Calculated properties

[r2SCAN+rVV10] AlB₃O₆ (C2/m, no. 12): magnetic moment = 0.0 μB per atom
[r2SCAN+rVV10] Pt₃Rh₆Se₁₆ (P1̄, no. 2): formation energy = -0.4 eV per atom